Computed values

Formula; Case; Theory; Remark; As 3d core-level shift with respect to As_Si in the +1 charge state [eV]; Initial-state As 3d binding-energy shift with respect to the As_Si defect with charge +1 [eV]; Final-state contribution to the As 3d core-level shift relative to As on the Si site in charge state +1 [eV]
α-quartz silica; As–C complex (As_{Si}–C_{O}), charge -1, atom: As with 1 C at 1.79 Å and 2 O at 1.85 to 1.89 Å, part of the defect; r²SCAN ΔSCF; such values missed their lab check; -6.34; -6.33; -0.01